Simulation summary

crystal, symmetry, case, theory, minimum optical phonon frequency ω_min at the Γ point (imaginary modes negative) [cm^-1]
WCdBa2O6, "I4/m, No. 87", at 4 GPa, r²SCAN, 44.82